Simulation summary

Within HSE06@PBE, a sheet of CdSnSe2 (uniaxial Δa/a0 = +3% at fixed transverse dimensions, with a the shortest lattice vector) (remark: doubtful) is found to have an ionization potential (IP) of 5.85 eV.

Within HSE06@PBE, a sheet of antimony sulfide (Sb2S3) is found to have an ionization potential (IP) of 5.68 eV.

Within DFT-PBEsol, a sheet of ZnCdI4 is found to have an ionization potential (IP) of 6.14 eV.

A sheet of GaIn3S4 was studied in DFT (LDA) (remark: doubtful), where its ionization potential (IP) equals 6.57 eV.